With rev-vdW-DF2 with spin-orbit coupling, we obtain for a bilayer of WSiGeN4 (N-Si-N-W-N-Ge-N from the bottom) on WSiGeN4 (N-Ge-N-W-N-Si-N from the bottom) in AbBcBbA BcCaCcB stacking (bottom-up stacking notation, uppercase anions) (remark: not checked against measurements) a difference in mean electrostatic potential at the atomic sites (upper layer minus lower) of 165.0 mV. Calculations on a bilayer of α-In2Se3-type In2S3 (fourfold side down) on α-In2Se3-type In2S3 (fourfold side up) in AcBbA BcCaB stacking (at -4% biaxial strain, sites lettered from the bottom, anions in capitals) with HSE06 on r²SCAN+rVV10 geometries (remark: not checked against measurements; a layer's own planes slip at some shifts, so it may keep its form only by symmetry) yield a difference in mean electrostatic potential at the atomic sites (upper layer minus lower) of 3.3 mV. With rev-vdW-DF2 with spin-orbit coupling, we obtain for a bilayer of PtSSe (S-Pt-Se from the bottom) on PtSSe (Se-Pt-S from the bottom) in AcB CaB stacking (bottom-up stacking notation, uppercase anions) (remark: not checked against measurements) a difference in mean electrostatic potential at the atomic sites (upper layer minus lower) of -92.0 mV.